Calculated properties

At the r2SCAN-L level, KNaTiWN4 [I-4] shows a hole effective mass (harmonic mean over directions) of 1.390 m_e.

At the DFT (PBEsol) level, Ba$_2$SrWO$_6$ [I4/m] (remark: doubtful) shows a hole effective mass (harmonic mean over directions) of 3.274 m_e.

At the SOGGA level, PbMg$_4$Te$_3$Se$_2$ [C2/m] (remark: doubtful) shows a hole effective mass (harmonic mean over directions) of 0.386 m_e.

At the optB86b-vdW level, Ca$_5$OSe$_4$ [I-4m2] (remark: doubtful) shows a hole effective mass (harmonic mean over directions) of 2.924 m_e.

According to mTASK, RbAgF2 [R-3m] (remark: doubtful) has a hole effective mass (harmonic mean over directions) of 5.114 m_e.

According to DFT (PBEsol), GaAl2B2P5 [R3m] has a hole effective mass (harmonic mean over directions) of 0.354 m_e, a Hill-averaged shear modulus G$_H$ of 61.93 GPa, an E$_{Hill}$ of 154.9 GPa, a second-order elastic constant C$_{11}$ of 184.2 GPa and a second-order elastic constant C$_{12}$ of 53.48 GPa.

At the vdW-DF level, ZrSi$_2$C$_3$ [Imm2] shows a hole effective mass (harmonic mean over directions) of 0.847 m_e.

At the DFT (PBEsol) level, SrV$_2$O$_6$ [C2/m] (remark: doubtful) shows a hole effective mass (harmonic mean over directions) of 7.439 m_e.

At the r2SCAN meta-GGA level, CaLaAgTe3 [P21/m] shows a hole effective mass (harmonic mean over directions) of 0.451 m_e.

According to DFT (PBEsol), AuAsO$_4$ [I-4] (remark: doubtful) has a hole effective mass (harmonic mean over directions) of 3.578 m_e.

At the SCAN+rVV10 level, TeSe$_3$O$_8$ [Pm] shows a hole effective mass (harmonic mean over directions) of 1.837 m_e.

At the r2SCAN meta-GGA level, Ag$_2$Al$_2$TeS$_3$ [C2] (remark: doubtful) shows a hole effective mass (harmonic mean over directions) of 1.369 m_e.

According to DFT-LDA, Al$_3$P$_2$As [P3m1] has a hole effective mass (harmonic mean over directions) of 0.310 m_e, a Hill-averaged shear modulus G$_H$ of 45.17 GPa, an E$_{Hill}$ of 115.2 GPa, a second-order elastic constant C$_{11}$ of 154.5 GPa and a second-order elastic constant C$_{12}$ of 55.50 GPa.

At the AK13 level, BaCaTi$_2$O$_6$ [R3] shows a hole effective mass (harmonic mean over directions) of 2.733 m_e.

At the DFT (PBEsol) level, CaCd$_2$Zn$_2$Te$_5$ [R3m] shows a hole effective mass (harmonic mean over directions) of 0.357 m_e.

According to r2SCAN+D3(BJ), La$_2$In$_2$O$_2$Se$_3$S [Pmc2$_1$] has a hole effective mass (harmonic mean over directions) of 1.377 m_e.

At the r2SCAN meta-GGA level, K2LiScBr6 [I4/m] (remark: doubtful) shows a hole effective mass (harmonic mean over directions) of 1.688 m_e.

At the optB88-vdW level, LiScCl$_4$ [P2/m] (remark: doubtful) shows a hole effective mass (harmonic mean over directions) of 1.589 m_e.

According to TASK, ordered Mg$_{0.75}$Zn$_{0.25}$Se [P-43m] has a hole effective mass (harmonic mean over directions) of 0.602 m_e.

At the r2SCAN meta-GGA level, AuBr [I4$_1$/amd] (in the unit cell of AuCl) shows a hole effective mass (harmonic mean over directions) of 0.310 m_e.

At the AK13 level, NbIrPb [F-43m] shows a hole effective mass (harmonic mean over directions) of 0.373 m_e.

At the optB88-vdW level, Hf$_2$N$_2$AtBr [C2/c] shows a hole effective mass (harmonic mean over directions) of 0.472 m_e.

According to DFT (PBEsol), KCdSbBrF$_5$ [P1] (remark: doubtful) has a hole effective mass (harmonic mean over directions) of 3.994 m_e.

According to DFT (PBEsol), CsRbSe [P4$_2$/mmc] has a hole effective mass (harmonic mean over directions) of 1.822 m_e, a Hill-averaged shear modulus G$_H$ of 5.69 GPa, an E$_{Hill}$ of 15.09 GPa, a second-order elastic constant C$_{11}$ of 21.95 GPa and a second-order elastic constant C$_{12}$ of 12.20 GPa.

At the r2SCAN meta-GGA level, Rb$_2$AgCl$_7$ [I4/mmm] (remark: doubtful) shows a hole effective mass (harmonic mean over directions) of 0.835 m_e.

At the HLE16 level, Ag$_2$CdSiS$_3$Se [Cm] shows a hole effective mass (harmonic mean over directions) of 1.393 m_e.

At the r2SCAN+rVV10 level, MoInOCl$_4$ [C2] shows a hole effective mass (harmonic mean over directions) of 0.939 m_e and a max. atomic spin moment m$_s$ of 0.454 μB.

At the r2SCAN meta-GGA level, BaCaBiBr [R-3m] shows a hole effective mass (harmonic mean over directions) of 1.544 m_e.

According to vdW-DF2, La$_3$H$_2$FCl$_6$ [Cm] (remark: doubtful) has a hole effective mass (harmonic mean over directions) of 5.100 m_e.

At the MN12-L level, CsPdO$_6$Cl [P312] (remark: doubtful) shows a hole effective mass (harmonic mean over directions) of 3.273 m_e.

According to r2SCAN meta-GGA, InAl$_2$NP$_2$ [Imm2] (remark: doubtful) has a hole effective mass (harmonic mean over directions) of 0.329 m_e.

According to DFT (PBEsol), LaSc$_2$In$_2$N$_5$ [C2/m] (remark: doubtful) has a hole effective mass (harmonic mean over directions) of 0.624 m_e.